Compound	Symmetry	Case	Theory	Remark	Result	experimental value
Sn₂RhLa	Cmcm	(100) face, 11.3 Å thin film	HSE06	-	theoretical band gap 0.0 eV	-
Al₂Zn₃Cu₄	P-3m1	(10-10) face, 14.3 Å thin film	r²SCAN+rVV10	doubtful: the cells may differ in a second way, such as a distortion that only some of them made, so their differences needn't come from the stated change	density of states within about 0.2 eV of the Fermi level 0.291 states/eV per atom	-
LaOH	F-43m	neutral V_O, 24 atoms per supercell, pure elements as reference	MACE-MPA-0 (machine-learned potential)	-	defect formation energy 6.3 eV	-
ordered Si₀.₅Ge₀.₅	P1	-	mBEEF	-	theoretical widest gap near the Fermi level 0.955 eV; theoretical gap between filled and empty levels 0.955 eV	Si0.5Ge0.5 (alloy, amorphous): optical gap = 1.43 eV (film, hydrogenated a-Si,Ge:H, about 50 at.% Ge, magnetron sputtered, Tauc plot)
BiN9	P-1	neutral N vacancy (site 9 of 9), 40-atom cell	r2SCAN	-	net spin moment of the cell 1 μB; largest spin moment on one atom 0.179 μB	-
Hf₅Ge₃	P6₃/mcm	germanium-site vanadium, sublattice concentration 1/12	HSE06	-	density of states within about 0.4 eV of the Fermi level 0.414 states/eV per atom	-
GeS₂	Fdd2	-	ωB97X	-	theoretical widest gap near the Fermi level 8.611 eV; theoretical gap between filled and empty levels 8.611 eV	GeS2 (amorphous): optical gap = 3.2 eV (298 K, approximate)
ordered Co₃Al₁.₅Ga₂.₅	Pm	-	PBEsol	-	density of states within about 0.4 eV of the Fermi level 0.723 states/eV per atom; energy of mixing from Co3Ga4 and Co3Al4 in the R-3m structure -9.474 meV/atom	-
MgCd2SSe2	Cmc21	(010) surface, 10.9 Å film	SCAN	-	ionization potential 6.2 eV	-
In₆Se₃S₂	C2/m	neutral V_In (next to 3 S), 33-atom supercell	MS0	doubtful	density of states within about 0.4 eV of the Fermi level 0.168 states/eV per atom	-
RuNa₂F₆	P-31m	neutral V_Na, 27-atom supercell	HSE06	-	density of states within about 0.4 eV of the Fermi level 0.157 states/eV per atom; spin polarisation near the Fermi level -100 %; net spin moment of the cell 7 μB; largest spin moment on one atom 1.548 μB	-
C15 Cr₂Nb	Fd-3m	Bi_Cr, sublattice concentration 1/16	r²SCAN+rVV10	doubtful: it includes the strain energy of another functional's geometry	substitution energy 1.4 eV	-